Formula; Symmetry; System; Functional; Remark; Result
cubic Sc2O3; Ia-3; interstitial As, with the pure elements as reservoirs; rev-vdW-DF2 with HSE06 band edges; "a lower state may be missing; not checked against measurements"; "formation energy with the Fermi level at midgap 4.66 eV; stable charge state q at midgap E_F 1 e"
w-aluminum nitride; -; Zn at an interstitial site, growth conditions chosen to minimise the dopant's formation energy, Zn chemical potential 0 eV referenced to the element; r²SCAN with HSE06 band edges; "a lower state may be missing; not checked against measurements"; formation energy with the Fermi level at midgap 6.19 eV
monoclinic ZrO2; P21/c; Ru on Zr's site, with the pure elements as reservoirs; rev-vdW-DF2 with HSE06 band edges; not checked against measurements; "formation energy with the Fermi level at midgap 9.05 eV; stable charge state q at midgap E_F 0.00 e"
alpha-germanium telluride; R3m; O-for-Te substitution, chemical potentials referenced to the elemental phases; rev-vdW-DF2 with HSE06 band edges; not checked against measurements; "formation energy with the Fermi level at midgap -0.97 eV; stable charge state q at midgap E_F 0.00 e"
ordered Ge₀.₂₅Si₀.₇₅; P4̄m2; N at an interstitial site, ordered structure, atoms exchanged with the bulk elements; hybrid DFT (HSE06); "a lower state may be missing; not checked against measurements"; "formation energy with the Fermi level at midgap 1.35 eV; stable charge state q at midgap E_F 0.00 e; formation energy E_f of the defect with charge +1 for a Fermi level at the top of the valence band 1.22 eV; formation energy E_f of the defect with charge 0 for a Fermi level at the top of the valence band 1.35 eV; formation energy E_f of the defect with charge -1 for a Fermi level at the top of the valence band 2.11 eV"
tetragonal barium titanate; -; Ga-for-Ti substitution, chemical potentials referenced to the elemental phases; r²SCAN with HSE06 band edges; "the perfect host is probably unstable at 0 K; not checked against measurements"; "formation energy with the Fermi level at midgap 5.12 eV; stable charge state q at midgap E_F -1 e"
cuprite (cuprous oxide); -; Zn at an interstitial site, chemical potentials referenced to the elemental phases; rev-vdW-DF2 with HSE06 band edges; "a lower state may be missing; not checked against measurements"; "formation energy with the Fermi level at midgap 1.81 eV; stable charge state q at midgap E_F 0.00 e"
monoclinic arsenic triselenide; -; La-for-As substitution, at the 4e position coordinated by 3 Se atoms, mean bond length 2.42 Å, using elemental reservoirs; r²SCAN+rVV10 with HSE06 band edges; not checked against measurements; "formation energy with the Fermi level at midgap -4.46 eV; stable charge state q at midgap E_F 0.00 e"
zinc-blende Ge₀.₅Si₀.₅; -; F at an interstitial site, chemical potentials referenced to the elemental phases; rev-vdW-DF2 with HSE06 band edges; "a lower state may be missing; not checked against measurements"; "formation energy with the Fermi level at midgap -2.14 eV; stable charge state q at midgap E_F -1 e"
ordered Mg₀.₅Zn₀.₅O; Pmc2₁; Hf-for-Zn substitution, ordered structure, atoms exchanged with the bulk elements; hybrid DFT (HSE06); "a hybrid suits this metal reservoir poorly; not checked against measurements"; "formation energy with the Fermi level at midgap -4.96 eV; stable charge state q at midgap E_F 2 e; formation energy E_f of the defect with charge +2 for a Fermi level at the top of the valence band -8.83 eV"
zinc-blende aluminum phosphide; -; Ga-for-Al substitution, chemical potentials referenced to the elemental phases; rev-vdW-DF2 with HSE06 band edges; not checked against measurements; "formation energy with the Fermi level at midgap 0.52 eV; stable charge state q at midgap E_F 0.00 e"
germanium-I; -; Mg at an interstitial site, chemical potentials referenced to the elemental phases; r²SCAN with HSE06 band edges; "an unsure finite-size correction; a lower state may be missing; not checked against measurements"; "formation energy with the Fermi level at midgap 1.89 eV; stable charge state q at midgap E_F 2 e"
anatase (titanium dioxide); -; H-for-O substitution, chemical potentials referenced to the elemental phases; r²SCAN with HSE06 band edges; not checked against measurements; "formation energy with the Fermi level at midgap 2.64 eV; stable charge state q at midgap E_F 1 e"
bixbyite In2O3; Ia-3; Be on In's site, on the 24d site with 6 O neighbours at a mean 2.19 Å, with the pure elements as reservoirs; rev-vdW-DF2 with HSE06 band edges; not checked against measurements; "formation energy with the Fermi level at midgap 0.88 eV; stable charge state q at midgap E_F 1 e"
hexagonal cadmium selenide; -; C-for-Cd substitution, chemical potentials referenced to the elemental phases; r²SCAN+rVV10 with HSE06 band edges; not checked against measurements; "formation energy with the Fermi level at midgap 6.23 eV; stable charge state q at midgap E_F 2 e"
bixbyite dysprosium oxide; -; B at an interstitial site, chemical potentials referenced to the elemental phases; hybrid DFT (HSE06); "a lower state may be missing; the guest's 4f shell is frozen; not checked against measurements"; "formation energy with the Fermi level at midgap -0.40 eV; stable charge state q at midgap E_F 3 e; formation energy E_f of the defect with charge +3 for a Fermi level at the top of the valence band -8.61 eV; formation energy E_f of the defect with charge +1 for a Fermi level at the top of the valence band -0.82 eV; formation energy E_f of the defect with charge 0 for a Fermi level at the top of the valence band 3.72 eV; formation energy E_f of the defect with charge -1 for a Fermi level at the top of the valence band 8.59 eV"
Ta3N5; Cmcm; Cr on Ta's site, on the 8f site with 6 N neighbours at a mean 2.09 Å, with the pure elements as reservoirs; hybrid DFT (HSE06); "a hybrid suits this metal reservoir poorly; not checked against measurements"; "formation energy with the Fermi level at midgap 3.79 eV; stable charge state q at midgap E_F -2 e; formation energy E_f of the defect with charge +1 for a Fermi level at the top of the valence band 4.01 eV; formation energy E_f of the defect with charge 0 for a Fermi level at the top of the valence band 4.38 eV; formation energy E_f of the defect with charge -1 for a Fermi level at the top of the valence band 5.07 eV; formation energy E_f of the defect with charge -2 for a Fermi level at the top of the valence band 6.07 eV"
zircon-type hafnium silicate; -; B-for-Hf substitution, chemical potentials referenced to the elemental phases; r²SCAN with HSE06 band edges; not checked against measurements; "formation energy with the Fermi level at midgap 8.31 eV; stable charge state q at midgap E_F -1 e"
zinc-blende gallium antimonide; -; Ge-for-Ga substitution, chemical potentials referenced to the elemental phases; r²SCAN+rVV10 with HSE06 band edges; "an unsure finite-size correction; not checked against measurements"; "formation energy with the Fermi level at midgap 1.00 eV; stable charge state q at midgap E_F 1 e"
CuAu-ordered Ga₀.₅Al₀.₅As; -; Na-for-Ga substitution, ordered structure, atoms exchanged with the bulk elements; hybrid DFT (HSE06); not checked against measurements; "formation energy with the Fermi level at midgap 2.19 eV; stable charge state q at midgap E_F -2 e; formation energy E_f of the defect with charge 0 for a Fermi level at the top of the valence band 3.01 eV; formation energy E_f of the defect with charge -1 for a Fermi level at the top of the valence band 3.31 eV; formation energy E_f of the defect with charge -2 for a Fermi level at the top of the valence band 4.03 eV"
4H-SiC; P63mc; K on C's site, on the 2b site with 4 Si neighbours at a mean 1.88 Å, with the pure elements as reservoirs; rev-vdW-DF2 with HSE06 band edges; "a lower state may be missing; not converged with the cell's size; not checked against measurements"; "formation energy with the Fermi level at midgap 11.45 eV; stable charge state q at midgap E_F 2 e"
rutile germanium dioxide; P4₂/mnm; Mg-for-Ge substitution, chemical potentials referenced to the elemental phases; r²SCAN with HSE06 band edges; not checked against measurements; "formation energy with the Fermi level at midgap 0.25 eV; stable charge state q at midgap E_F -2 e"
cubic strontium titanate; -; W-for-Ti substitution, chemical potentials referenced to the elemental phases; r²SCAN with HSE06 band edges; not checked against measurements; "formation energy with the Fermi level at midgap 0.92 eV; stable charge state q at midgap E_F 2 e"
Al₇BN₈; Cm; Zr-for-B substitution, ordered structure, atoms exchanged with the bulk elements; hybrid DFT (HSE06); "a hybrid suits this metal reservoir poorly; not checked against measurements"; "formation energy with the Fermi level at midgap -2.37 eV; stable charge state q at midgap E_F 1 e; formation energy E_f of the defect with charge +1 for a Fermi level at the top of the valence band -4.90 eV; formation energy E_f of the defect with charge 0 for a Fermi level at the top of the valence band -0.82 eV; formation energy E_f of the defect with charge -1 for a Fermi level at the top of the valence band 4.12 eV; formation energy E_f of the defect with charge -2 for a Fermi level at the top of the valence band 9.11 eV"